Simulation summary

cubic BeRh (space group P213) was studied in r²SCAN, where its ΔHf equals -0.4 eV atom⁻¹.